Simulation summary

| Compound | Space group | Case | Functional | ΔEf [eV atom⁻¹] | experimental value |
|---|---|---|---|---|---|
| orthorhombic Na₅InO₄ | P2₁2₁2, #18 | - | r2SCAN | -1.54 | - |
| orthorhombic SrLaCoO₄ | Cmcm, #63 | - | r2SCAN+U | -2.71 | - |
| NaWMoO6 | P4mm | - | r2SCAN | -2.24 | - |
| monoclinic GaCrS₃ | C2/m, #12 | - | PBE | -0.66 | - |
| orthorhombic LiFe₂F₇ | I2₁2₁2₁, #24 | - | r2SCAN+U | -2.71 | - |
| tetragonal NaAgS | P4/nmm, #129 | - | r2SCAN | -0.66 | - |
| trigonal ordered Cs₀.₅Na₂.₅As | P-3m1, #164 | - | r2SCAN+rVV10 | -0.48 | - |
| cubic Lu₂AuIn | Fm-3m, #225 | - | r2SCAN | -0.67 | - |
| NaLi4CuN2 | P6/mmm | - | HSE06 | -0.24 | - |
| NpCoB4 | P6/mmm | - | r2SCAN | -0.30 | - |
| α-Ga₄GeO₈ | - | - | r2SCAN | -2.02 | - |
| SrPdSi | P213 | - | PBE | -0.76 | - |
| UPtAs | C2/m | - | r2SCAN | -1.01 | - |
| Fr2CsScCl6 | P21/c | - | r2SCAN+rVV10 | -2.43 | - |
| monoclinic Li₂MgS₂ | Cm, #8 | - | r2SCAN | -1.53 | - |
| monoclinic RbPd₂Br₅ | C2/c, #15 | - | r2SCAN+rVV10 | -0.75 | - |
| orthorhombic Mo₂NH | Imma, #74 | - | r2SCAN | -0.22 | - |
| Ti4C3S | P3m1 | no spin | r2SCAN | -1.17 | - |
| triclinic arsenic pentachloride | P1, #1 | - | r2SCAN+D3 | -0.61 | - |
| cubic Rb₂MnBr₆ | Fm-3m, #225 | - | r2SCAN+rVV10 | -1.39 | - |
| Bi3Al2Te3Br9 | Cm | - | r2SCAN+D4 | -0.85 | - |
| monoclinic Pb₂HgO₂Cl₂ | C2/m, #12 | - | HSE06 | -1.00 | - |
| hexagonal BaSn₃ | P6₃/mmc, #194 | - | r2SCAN | -0.49 | formation enthalpy -46.5 kcal/mol (298 K) |
| CsCu3CdF12 | R-3m | - | HSE06 | -1.85 | - |
| Sr3Al2Si2 | Immm | - | PBE | -0.41 | - |
| ThMnCo4 | Cmmm | - | r2SCAN | -0.09 | - |
| LiV2O5 | Cmcm | - | r2SCAN+U | -2.39 | - |
| orthorhombic CuCrHfS₄ | Imma, #74 | - | r2SCAN | -1.25 | - |
| orthorhombic ClO₂F₃ | Pnma, #62 | - | r2SCAN | -0.24 | - |
| monoclinic Ac₂CuTcO₆ | P2₁/c, #14 | - | r2SCAN | -2.57 | - |
| cubic beryllium tungstate | F-43m, #216 | - | HSE06 | -2.38 | - |
| BaNd2ZnS5 | I4/mcm | - | r2SCAN | -2.10 | - |